Computed values

MgLiCuSnS4 (space group I-4), (001) in-plane biaxial strain of +1%
functional: PBEsol
volume: 21.1 Å³ per atom

Nb2N (space group R-3m)
functional: SOGGA
volume: 13.3 Å³ per atom